DFT results

According to HSE06 ΔSCF on r2SCAN+rVV10 geometries, a C atom (in C16H36MgN4; bonded to 2 N and C; one of 2 alike) of reacted bis(N,N'-diisopropylacetamidinato)magnesium (turned into C16H36MgN4 (with H2 from the slab, on O)) on (101)-oriented α-cristobalite SiO2 with a single-silanol surface concentration of 4.9 × 10¹⁴ cm⁻² (coverage 0.61 per nm²) (remark: its lab check passed, but had no case like this; other products may be lower) has a core-level C 1s binding energy (from the vacuum level of the adsorbate-free surface, calibrated to one measured line) of 293.31 eV. According to r2SCAN ΔSCF on r2SCAN+rVV10 geometries, a C atom (bonded to H and 2 C, and to Hf of the surface) of intact adsorbed acetylacetone (enol) on clean (-111) face of HfO2 in the monoclinic phase (coverage 0.76 per nm²) (remark: its lab check passed, but had no case like this; at best metastable, as a reacted form is lower) has a core-level C 1s binding energy (from the vacuum level of the adsorbate-free surface, calibrated to one measured line) of 289.36 eV.